Simulation summary

Calculations on the band of the skeletal bend at N bonded to two C and Hf (mixed with the skeletal bend at Hf bonded to two N and two O; one mode per cell) at the reacting site before the step (O)2Hf(NEtMe)2* + H2O → (O)2Hf(NEtMe)(OH)* + HNEtMe (earlier: Hf(NEtMe)4 binds at O-H and loses NEtMe as HNEtMe, then the grafted group loses NEtMe as HNEtMe to another O-H) on amorphous SiO2 surface carrying 4.1 × 10¹⁴ OH/cm² (lateral cell size 1.5 nm²) with r2SCAN+rVV10 (remark: such values missed their lab check in r2SCAN+rVV10; one small patch, and a learned potential made the glass) yield a harmonic frequency ω of 427 cm⁻¹ and a harmonic wavenumber with deuterium substituted for hydrogen of 382 cm⁻¹.